DFT results

a-InGaZnO4 at a low density of 5.53 g/cm³, O atom (bonded to 3 In and 1 Ga at 1.97 to 2.34 Å), defect-free, quenched sample 5 | LAK on r2SCAN geometries (remark: such values missed their lab check; a learned potential made the glass) | ¹⁷O quadrupole coupling C_Q (eQV_zz/h) 1.98 MHz